GeSiN2O (Cm), (100) biaxial strain, ε = -2.25%; LDA; electron effective mass: 0.42 electron masses
CoPt2Ni (Cmmm); PET-OMat-S (machine-learned potential); volume: 13.4 Å³ per atom